Simulation summary

Q: What does hybrid DFT (HSE06) give for Ce2AgP2N (C2/m)?
A: The computed electronic band gap is 0.0 eV.

Q: What does hybrid DFT (HSE06) give for trirutile lithium hexafluorogermanate?
A: The computed electronic band gap is 8.8 eV.

Q: What does DFT (r2SCAN) give for ZnAg3Mg (C2/c)?
A: The computed electronic band gap is 0.0 eV.

Task: estimate the GW (G0W0 from r2SCAN) result for MgCa2S3 (P-3m1).
Answer: computed electronic band gap 4.6 eV

Task: estimate the DFT (r2SCAN) result for Sn4Rh2Y (Pnma).
Answer: computed electronic band gap 0.0 eV

Q: What does hybrid DFT (HSE06) give for C10H8CoN8O2 (P-1)?
A: The computed electronic band gap is 2.9 eV.

Task: estimate the DFT (r2SCAN) result for Mg16CaBa2 (R3m).
Answer: computed electronic band gap 0.0 eV

Task: estimate the DFT (r2SCAN) result for MnMoTa2 (Fm-3m).
Answer: computed electronic band gap 0.0 eV

Q: What does r2SCAN+rVV10 give for C6H21BN3P (Cc)?
A: The computed electronic band gap is 5.1 eV.

Q: What does DFT (r2SCAN) give for Ta2V (Cmcm)?
A: The computed electronic band gap is 0.0 eV.

Q: What does DFT (r2SCAN) give for InZnCu2 (P4/mmm)?
A: The computed electronic band gap is 0.0 eV.

Q: What does hybrid DFT (HSE06) give for Cs2NaZrOF5 (I4mm)?
A: The computed electronic band gap is 6.7 eV.